Relaxed structures from a DFT study of interstitial O near the interface of SiO2 on the polar faces of 4H-SiC

They can include metastable forms and reference structures, such as a clean host or a free molecule. Learned potentials proposed many of the starting structures, and made any amorphous part.

A periodic cell (C182H16O127Si240, charge -1, net moment 1 μB), relaxed in HSE06:
565
Lattice="10.6704 11.089 0 -11.524 11.089 0 -0.8096 0.6209 25.9901" pbc="T T T"
C 1.959 2.348 0.41
Si 0.584 3.646 0.525
C 4.069 4.659 0.521
C 3.616 15.726 0.513
C -1.234 3.051 0.562
C -6.585 12.727 0.643
C 2.73 18.718 0.639
C -4.951 6.864 0.716
C 6.149 6.873 0.722
C 3.163 7.634 0.672
C -2.831 9.037 0.715
C 8.263 9.045 0.717
C -8.795 10.581 0.747
C 10.412 11.24 0.747
C 4.499 12.718 0.658
C 0.529 16.398 0.737
C -1.892 6.042 0.777
C 0.171 8.299 0.834
C -5.802 9.822 0.789
C 5.294 9.819 0.8
C 2.307 10.559 0.78
C -0.683 11.212 0.787
C -3.566 12.138 0.755
C 7.49 12.117 0.759
C 1.451 13.475 0.778
C -1.516 14.149 0.81
C -4.492 14.988 0.797
C 6.57 14.985 0.808
C -2.347 17.169 0.817
C -0.254 19.399 0.811
C 1.063 5.377 1.002
Si -7.935 14.001 1.172
Si 3.194 13.987 1.242
Si 2.313 16.947 1.181
Si 2.785 5.872 1.257
Si -3.23 7.308 1.329
Si -6.229 8.091 1.339
Si -4.073 10.33 1.285
Si 7.018 10.334 1.298
Si -10.076 11.846 1.323
Si -5.789 16.228 1.311
Si 5.291 16.223 1.311
Si 1.46 19.934 1.342
Si -1.462 1.436 1.444
Si -2.363 4.307 1.354
Si 4.869 8.096 1.354
Si 1.883 8.82 1.373
Si -1.124 9.507 1.395
Si 4.024 11.044 1.376
Si -7.079 11.056 1.355
Si 1.025 11.755 1.396
Si -4.937 13.272 1.36
Si 6.154 13.267 1.382
Si 0.173 14.676 1.402
Si -2.791 15.42 1.405
Si -0.661 17.693 1.443
Si -3.677 18.426 1.361
Si -1.547 20.628 1.373
Si -0.219 6.579 1.458
Si -1.899 12.462 1.518
O 0.59 3.07 2.203
C -7.931 14.002 3.134
C 2.317 16.94 3.132
C -2.357 4.359 3.247
C 2.797 5.873 3.202
C -3.22 7.322 3.224
C -6.226 8.082 3.222
C 4.885 8.09 3.239
C -4.07 10.32 3.2
C 7.031 10.326 3.21
C -7.071 11.051 3.239
C -10.055 11.786 3.24
C -4.938 13.25 3.245
C 3.189 13.994 3.172
C -5.792 16.214 3.213
C 5.29 16.211 3.209
C -3.65 18.422 3.244
C 1.475 19.909 3.231
C -1.494 1.424 3.309
C -0.24 6.605 3.324
C 1.9 8.815 3.258
C -1.107 9.539 3.276
C 4.03 11.044 3.256
C 1.036 11.766 3.276
C 6.158 13.253 3.263
C 0.188 14.707 3.277
C -2.79 15.458 3.275
C -0.652 17.675 3.296
C -1.526 20.635 3.257
C -1.929 12.49 3.35
C 0.635 3.639 3.479
Si -3.657 5.596 3.842
Si -4.508 8.574 3.829
Si 6.595 8.59 3.848
Si -8.356 12.288 3.845
Si -6.233 14.485 3.831
Si 1.911 15.223 3.827
Si 4.015 17.441 3.828
Si 1.067 18.177 3.849
Si 2.375 4.16 3.881
Si -0.675 4.882 3.925
Si 4.47 6.364 3.862
Si 1.495 7.079 3.874
Si -1.524 7.821 3.9
Si -7.496 9.323 3.861
Si 3.604 9.316 3.88
Si 0.612 10.035 3.893
Si -10.475 10.056 3.863
Si -2.38 10.762 3.907
Si 8.728 10.786 3.886
Si -5.364 11.527 3.86
Si 5.74 11.53 3.873
Si 2.753 12.276 3.865
Si -0.222 12.994 3.931
Si -3.234 13.735 3.897
Si 7.877 13.735 3.89
Si 4.877 14.486 3.854
Si -1.081 15.947 3.897
Si -4.086 16.696 3.862
Si -1.944 18.916 3.886
Si 0.207 1.899 3.966
C -3.656 5.601 5.742
C -4.51 8.57 5.733
C 6.59 8.576 5.747
C -6.218 14.477 5.741
C 1.915 15.222 5.738
C 4.023 17.441 5.732
C 1.066 18.171 5.747
C 0.189 1.873 5.844
C 2.356 4.139 5.782
C -0.66 4.863 5.801
C 4.464 6.358 5.759
C 1.492 7.081 5.77
C -1.52 7.82 5.784
C -7.492 9.314 5.758
C 3.606 9.312 5.774
C 0.617 10.038 5.787
C -2.379 10.764 5.787
C 8.72 10.767 5.775
C -5.359 11.513 5.754
C 5.739 11.514 5.765
C -8.347 12.274 5.76
C 2.754 12.27 5.768
C -0.229 12.995 5.804
C -3.232 13.731 5.777
C 7.871 13.729 5.778
C 4.881 14.478 5.753
C -1.083 15.948 5.776
C -4.081 16.694 5.754
C -1.94 18.909 5.771
C 0.196 21.127 5.768
Si 0.637 3.624 6.389
Si -2.372 4.368 6.38
Si 2.768 5.857 6.405
Si -0.22 6.589 6.384
Si -3.236 7.333 6.362
Si -6.215 8.076 6.366
Si 4.888 8.079 6.384
Si -9.192 8.808 6.382
Si 1.905 8.806 6.399
Si -1.092 9.54 6.405
Si -4.088 10.283 6.393
Si 7.016 10.288 6.396
Si -7.067 11.037 6.386
Si 4.035 11.035 6.397
Si -10.044 11.758 6.416
Si 1.052 11.765 6.409
Si -1.95 12.493 6.388
Si 9.147 12.486 6.402
Si -4.945 13.234 6.373
Si 6.159 13.236 6.379
Si -7.91 13.987 6.4
Si 3.184 13.989 6.391
Si 0.212 14.726 6.382
Si -2.798 15.459 6.375
Si -5.793 16.206 6.366
Si 5.302 16.209 6.358
Si 2.334 16.941 6.381
Si -0.644 17.679 6.368
Si -3.659 18.427 6.364
Si -1.513 20.635 6.39
C -5.372 5.119 8.244
C -3.238 7.338 8.239
C -5.796 16.205 8.25
C -0.639 17.679 8.246
C -3.661 18.429 8.24
C 0.644 3.634 8.27
C -2.37 4.363 8.26
C 2.762 5.853 8.299
C -0.213 6.591 8.259
C -6.212 8.071 8.264
C 4.888 8.075 8.277
C -9.19 8.804 8.277
C 1.907 8.806 8.289
C -1.087 9.543 8.289
C -4.085 10.285 8.287
C 7.014 10.289 8.291
C -7.063 11.027 8.287
C 4.033 11.029 8.294
C -10.04 11.761 8.306
C 1.051 11.767 8.298
C -1.948 12.487 8.26
C 9.142 12.485 8.273
C -4.945 13.221 8.259
C 6.152 13.222 8.264
C -7.907 13.978 8.298
C 3.185 13.981 8.29
C 0.218 14.724 8.261
C -2.793 15.453 8.253
C 2.331 16.937 8.28
C -1.512 20.633 8.28
Si -1.936 6.121 8.828
Si -1.484 14.2 8.849
Si -4.532 14.951 8.836
Si 6.563 14.953 8.838
Si -2.361 17.211 8.823
Si -1.058 3.11 8.854
Si 1.053 5.352 8.917
Si -4.935 6.837 8.887
Si -7.91 7.573 8.912
Si 3.19 7.575 8.925
Si 0.198 8.308 8.907
Si -2.803 9.051 8.902
Si -5.79 9.79 8.919
Si 5.31 9.793 8.925
Si -8.763 10.527 8.919
Si 2.331 10.53 8.919
Si -11.761 11.273 8.91
Si -0.665 11.273 8.91
Si -3.651 12.012 8.913
Si 7.444 12.014 8.922
Si -6.641 12.744 8.943
Si 4.455 12.748 8.942
Si -9.613 13.494 8.929
Si 1.482 13.497 8.927
Si -7.489 15.702 8.923
Si 3.606 15.704 8.916
Si 0.626 16.442 8.909
Si -5.359 17.927 8.889
Si -0.229 19.398 8.897
Si -3.226 20.143 8.901
C -1.044 3.096 10.714
C -1.936 6.124 10.675
C -1.47 14.185 10.709
C -4.539 14.938 10.686
C 6.554 14.94 10.688
C -2.36 17.213 10.671
C 1.052 5.346 10.825
C -4.933 6.833 10.784
C -7.904 7.571 10.819
C 3.195 7.574 10.827
C 0.194 8.3 10.796
C -2.802 9.048 10.796
C -5.788 9.787 10.825
C 5.31 9.79 10.829
C -8.767 10.526 10.807
C 2.327 10.529 10.807
C -11.765 11.278 10.802
C -0.668 11.278 10.801
C -3.645 12.014 10.824
C 7.449 12.016 10.832
C -9.615 13.502 10.835
C 1.481 13.503 10.832
C -7.484 15.701 10.828
C 3.611 15.701 10.824
C 0.625 16.435 10.819
C -5.357 17.923 10.785
C -0.232 19.388 10.789
C -3.228 20.139 10.796
C -6.642 12.74 10.871
C 4.452 12.744 10.871
Si -2.366 4.357 11.091
Si -2.791 15.446 11.089
Si -5.327 5.096 11.388
Si -0.258 6.564 11.397
Si -3.216 7.302 11.385
Si -9.2 8.802 11.417
Si 1.897 8.804 11.42
Si -1.085 9.546 11.394
Si -4.077 10.282 11.436
Si 7.021 10.284 11.44
Si -10.051 11.767 11.408
Si 1.045 11.768 11.409
Si -4.917 13.255 11.449
Si -5.751 16.184 11.386
Si -0.684 17.654 11.392
Si -3.641 18.392 11.383
Si -1.51 20.635 11.393
Si -1.51 1.429 11.455
Si 0.604 3.624 11.458
Si 2.766 5.848 11.454
Si -6.197 8.063 11.461
Si 4.903 8.065 11.463
Si -7.074 11 11.481
Si 4.021 11.003 11.48
Si -1.937 12.518 11.453
Si 6.177 13.257 11.453
Si -7.921 13.992 11.5
Si 3.173 13.994 11.501
Si 0.177 14.714 11.456
Si 2.338 16.936 11.451
C -2.359 4.338 12.815
C -2.783 15.427 12.812
C -5.28 5.081 13.268
C -0.286 6.532 13.296
C -3.197 7.269 13.279
C -9.219 8.796 13.292
C 1.878 8.797 13.293
C -1.082 9.558 13.263
C -4.076 10.279 13.323
C 7.021 10.28 13.328
C -10.047 11.768 13.265
C 1.049 11.767 13.266
C -5.704 16.171 13.264
C -0.711 17.621 13.292
C -3.621 18.358 13.278
C -1.507 20.647 13.262
C -1.514 1.453 13.432
C 0.564 3.627 13.409
C 2.786 5.861 13.357
C -6.179 8.055 13.404
C 4.922 8.057 13.403
C -7.077 10.98 13.404
C 4.018 10.982 13.4
C -1.941 12.541 13.431
C -4.901 13.267 13.381
C 6.193 13.267 13.384
C 0.137 14.715 13.41
C 2.358 16.948 13.356
C -7.939 14.01 13.461
C 3.154 14.01 13.464
Si -0.904 4.793 13.842
Si -3.459 5.436 13.789
Si -1.502 7.813 13.841
Si -1.33 15.882 13.84
Si -3.884 16.526 13.786
Si -1.926 18.903 13.838
Si -2.742 2.882 13.873
Si -6.542 6.298 13.92
Si 4.558 6.299 13.915
Si 1.421 7.072 13.892
Si -10.479 10.047 13.88
Si 0.616 10.045 13.881
Si -2.369 10.773 13.928
Si 8.73 10.774 13.929
Si -3.167 13.971 13.871
Si 0.994 18.161 13.891
Si 0.225 1.874 13.992
Si 2.249 4.196 14.034
Si -4.434 8.526 13.955
Si 6.667 8.526 13.957
Si -7.542 9.214 14.033
Si 3.557 9.217 14.028
Si -5.352 11.517 13.96
Si 5.741 11.517 13.961
Si -8.362 12.236 13.961
Si 2.732 12.235 13.965
Si -0.202 12.961 13.993
Si -6.173 14.505 13.956
Si 4.92 14.504 13.96
Si 1.819 15.286 14.039
C -2.378 4.408 15.13
C -2.804 15.498 15.128
H 1.258 7.144 15.338
H 0.833 18.23 15.338
O -6.304 6.161 15.549
O 4.804 6.164 15.542
O -1.559 7.94 15.471
O -10.428 10.213 15.525
O 0.664 10.206 15.525
O -1.979 19.028 15.468
O 2.002 4.479 15.649
O -4.107 8.557 15.585
O 6.998 8.555 15.587
O 3.33 8.944 15.646
O -2.365 10.506 15.558
O 8.738 10.506 15.559
O -5.449 11.518 15.576
O 5.621 11.518 15.575
O -8.572 12.114 15.591
O 2.52 12.108 15.596
O -6.003 14.72 15.585
O 5.081 14.717 15.59
O 0.429 1.657 15.652
O -7.772 8.934 15.652
O 0.001 12.739 15.654
O 1.563 15.574 15.655
Si -2.612 8.996 16.122
Si -3.03 20.084 16.121
H -2.395 4.448 16.215
Si -9.996 11.63 16.216
Si 1.096 11.619 16.223
H -2.822 15.538 16.213
Si -6.328 16.007 16.51
Si 4.755 16.002 16.517
H -0.701 1.754 17.08
Si 2.411 5.136 17.078
O 2.45 6.748 17.066
Si -8.029 8.243 17.112
Si 3.086 8.24 17.1
Si -5.295 11.82 17.139
Si 5.79 11.818 17.137
H -1.118 12.853 17.072
Si 1.969 16.222 17.091
O 2.008 17.836 17.087
O -4.061 12.84 17.322
O 7.014 12.85 17.3
O -7.634 15.666 17.394
O 3.448 15.661 17.401
O -5.243 16.369 17.643
O -4.832 5.268 17.653
O -2.353 8.93 17.689
O -6.627 12.54 17.725
O -2.761 20.014 17.687
O -6.578 8.185 17.806
O 4.547 8.17 17.773
O 6.083 10.385 17.844
O -9.88 11.487 17.816
O 1.206 11.461 17.824
O 4.458 12.517 17.751
O -1.094 1.514 17.928
O -5.033 10.39 17.862
O -1.492 12.628 17.933
O -9.029 9.092 18.059
O 2.092 9.08 18.059
O 1.516 4.593 18.304
O 1.078 15.669 18.322
Si -2.904 13.221 18.382
Si 8.169 13.216 18.368
O -2.394 3.748 18.492
O -2.812 14.843 18.511
Si -5.526 9.06 18.647
Si 5.588 9.051 18.62
O -2.163 6.454 18.685
O -2.569 17.541 18.696
Si -2.716 7.962 18.927
Si -9.623 10.317 18.936
Si 1.475 10.288 18.942
Si -3.123 19.049 18.926
O -4.326 8.055 19.04
O -4.734 19.145 19.033
Si -6.957 13.3 19.12
Si 4.123 13.282 19.144
Si -5.217 5.014 19.248
O -8.513 13.696 19.239
Si -5.639 16.119 19.236
O 2.564 13.682 19.261
O 5.057 14.549 19.401
O -6.021 14.563 19.388
Si -2.4 5.045 19.465
Si -2.825 16.139 19.482
Si 1.902 3.706 19.618
Si 1.461 14.786 19.641
H -6.265 5.908 19.731
O 0.085 9.954 19.684
H -6.692 17.01 19.712
O -0.354 21.101 19.667
O -3.321 12.509 19.772
O 7.728 12.499 19.75
O 4.86 9.542 19.958
O -6.228 9.555 20.001
O 0.548 2.971 20.107
O -3.87 5.2 20.124
O -8.58 10.66 20.147
O -4.3 16.31 20.125
O 2.512 10.638 20.154
O 0.107 14.078 20.174
O -2.052 8.553 20.257
O -6.553 12.248 20.266
O 4.52 12.234 20.296
O -2.452 19.639 20.254
O -1.288 4.817 20.601
O -1.74 15.909 20.646
Si 4.059 10.738 20.662
Si -7.036 10.77 20.669
O 2.449 4.651 20.842
Si -0.999 9.624 20.84
Si -1.429 20.747 20.821
O 2.013 15.728 20.867
Si -0.488 3.547 21.221
O -1.828 10.931 21.311
O 9.221 10.929 21.302
Si -2.823 12.209 21.273
Si 8.236 12.217 21.255
Si -0.932 14.657 21.286
O -1.535 2.415 21.656
O -1.96 13.508 21.727
O 1.03 6.647 21.786
O 0.619 17.754 21.755
O -0.277 8.929 22.111
O -0.657 20.075 22.077
Si 1.66 5.2 22.162
O 4.535 10.618 22.202
O -6.589 10.705 22.223
O -4.15 11.983 22.189
O 6.907 12.013 22.178
Si 1.232 16.309 22.171
O 0.454 4.126 22.408
O -0.003 15.273 22.48
Si 0.136 7.533 22.806
Si -0.232 18.688 22.767
Si 5.613 11.506 23.045
Si -5.456 11.531 23.058
O -1.19 6.671 23.185
O -1.561 17.856 23.215
O 2.54 5.463 23.493
O 2.111 16.558 23.502
O 4.728 12.628 23.761
O -6.217 12.713 23.818
O -2.712 4.384 23.925
O 1.079 7.818 24.11
O -2.712 15.553 24.135
O 0.72 18.931 24.055
O -1.617 1.965 24.246
Si -1.666 5.622 24.335
O -6.041 6.001 24.322
O -7.168 8.205 24.295
O -4.411 8.231 24.33
O 3.88 8.15 24.307
O -8.826 10.067 24.312
O 2.298 10.057 24.344
O -4.949 10.632 24.287
O 6.172 10.661 24.287
O -11.122 11.395 24.316
O -8.785 12.579 24.294
O -1.773 13.134 24.343
O -7.411 14.789 24.257
O 3.694 14.777 24.254
O -6.451 17.083 24.327
O -4.883 19.344 24.309
O -2.403 10.395 24.36
O -0.02 11.262 24.359
O 2.197 12.641 24.393
O -2.797 21.419 24.366
Si -1.949 16.965 24.499
Si -7.851 16.266 24.622
Si 3.248 16.252 24.622
Si -7.398 13.281 24.745
Si -5.791 7.516 24.845
Si 5.288 7.517 24.847
Si -8.681 8.539 24.779
Si 2.378 8.511 24.805
Si 3.652 13.273 24.757
Si -2.611 3.075 24.922
O -0.356 4.879 24.899
Si -3.79 9.677 24.855
Si 7.306 9.674 24.853
Si -9.616 11.331 24.89
Si 1.48 11.301 24.928
Si -1.48 11.642 24.917
Si 9.579 11.659 24.877
Si -2.734 14.217 25.081
O -2.46 6.647 25.346
O 6.763 13.179 25.339
O -0.544 16.749 25.319
O -4.072 13.228 25.371
H -10.133 13.82 25.363
O -2.979 17.865 25.373
H -0.655 8.861 25.73
H -6.638 10.447 25.686
H 4.458 10.446 25.697
H 0.559 14.101 25.674
H -5.275 15.604 25.692
H 5.779 15.586 25.705
H -1.086 19.972 25.707
